First-principles data

dissociation of adsorbed CHNH into adsorbed HCN and H on the Co/Si-terminated CoSi(100) surface | RPBE//rev-vdW-DF2 (remark: not checked against measurements) | reaction energy at infinite separation of the adsorbed species: 0.59 eV